Computed values

r²SCAN+rVV10 predicts that an unsupported (110) slab of rutile SnO$_2$ (space group P42/mnm) containing 4 cation layers (each face: 1 O sites substituted by 2 Cl per site, 2×1 cell, 43 Å²) (remark: not checked against measurements) has a bulk-referenced out-of-plane strain between cation planes 1 and 2 (labeled from the surface, two-face average) of 0.5 % and a bulk-referenced out-of-plane strain between cation planes 2 and 3 (labeled from the surface, two-face average) of 0.1 %.
r²SCAN+rVV10 predicts that a free-standing (101) slab of polar orthorhombic (Pca21) Hf$_{0.5}$Zr$_{0.5}$O$_2$ with 8 cation layers (polar direction c, Hf/Zr/Hf/Zr plane sequence, each surface loses 1 O per 37 Å² cell and gains 2 Cl per O lost) (remark: not checked against measurements; it may have no barrier to the lower form; only metastable) has a Δd_1,2/d$_{bulk}$ (cation layers counted from the positive-polarization face) of -11.2 %, a Δd_2,3/d$_{bulk}$ (cation layers counted from the positive-polarization face) of 3.7 %, a Δd_3,4/d$_{bulk}$ (cation layers counted from the positive-polarization face) of 2.9 %, a Δd_4,5/d$_{bulk}$ (cation layers counted from the positive-polarization face) of 1.1 %, a Δd_5,6/d$_{bulk}$ (cation layers counted from the positive-polarization face) of -0.7 % and a Δd_6,7/d$_{bulk}$ (cation layers counted from the positive-polarization face) of 6.0 %.
r²SCAN+rVV10 predicts that a Pbcn TiO$_2$ (001) slab model (α-PbO$_2$ prototype, 2 cation layers, no substrate) (clean slab, indexed to a 4.5 × 5.5 × 4.9 Å bulk cell) (remark: this method missed its lab check; the film left that phase as it relaxed, and what it became depends on the search) has a bulk-referenced out-of-plane strain between cation planes 1 and 2 (labeled from the surface, two-face average) of -16.5 %.
r²SCAN+rVV10 gives a free-standing (101) film of 5 cation layers cut from non-polar orthorhombic (Pbcn) ZrO2 (indexed on a 5.0 × 5.6 × 5.2 Å cell, bare) (remark: this method missed its lab check; the Pbcn crystal isn't quite a minimum; it may have no barrier to the lower form; only metastable) a Δd_1,2/d$_{bulk}$ (cation layers counted from the higher-vacuum-level face) of -13.8 %, a Δd_2,3/d$_{bulk}$ (cation layers counted from the higher-vacuum-level face) of 5.4 %, a Δd_3,4/d$_{bulk}$ (cation layers counted from the higher-vacuum-level face) of 12.4 % and a Δd_4,5/d$_{bulk}$ (cation layers counted from the higher-vacuum-level face) of -29.5 %.
r²SCAN+rVV10 predicts that a (110) slab in vacuum with 10 cation layers cleaved from bulk rock-salt GaN (space group Fm-3m) ((2×2) cell, 3 H$_2$O(ads)/50 Å² on each side) (remark: not checked against measurements; the film's outer layers changed phase) has a bulk-referenced out-of-plane strain between cation planes 1 and 2 (labeled from the surface, two-face average) of 27.1 %, a bulk-referenced out-of-plane strain between cation planes 2 and 3 (labeled from the surface, two-face average) of -1.8 %, a bulk-referenced out-of-plane strain between cation planes 3 and 4 (labeled from the surface, two-face average) of 3.4 %, a bulk-referenced out-of-plane strain between cation planes 4 and 5 (labeled from the surface, two-face average) of -1.8 % and a bulk-referenced out-of-plane strain between cation planes 5 and 6 (labeled from the surface, two-face average) of 1.4 %.
r²SCAN+rVV10 predicts that a free-standing (011) slab of polar orthorhombic (Pca21) HfO$_2$ with 12 cation layers (polar axis along c, clean surfaces) (remark: this method missed its lab check; it may have no barrier to the lower form; only metastable) has a Δd_1,2/d$_{bulk}$ (cation layers counted from the positive-polarization face) of -25.0 %, a Δd_2,3/d$_{bulk}$ (cation layers counted from the positive-polarization face) of 15.5 %, a Δd_3,4/d$_{bulk}$ (cation layers counted from the positive-polarization face) of -5.1 %, a Δd_4,5/d$_{bulk}$ (cation layers counted from the positive-polarization face) of 4.3 % and a Δd_6,7/d$_{bulk}$ (cation layers counted from the positive-polarization face) of 2.3 %.
r²SCAN+rVV10 predicts that an unsupported (110) slab of rutile GeO$_2$ (space group P42/mnm) containing 6 cation layers (pristine surface, (2×1) cell) (remark: this method missed its lab check) has a bulk-referenced out-of-plane strain between cation planes 1 and 2 (labeled from the surface, two-face average) of 0.7 %, a bulk-referenced out-of-plane strain between cation planes 2 and 3 (labeled from the surface, two-face average) of 0.2 % and a bulk-referenced out-of-plane strain between cation planes 3 and 4 (labeled from the surface, two-face average) of -0.3 %.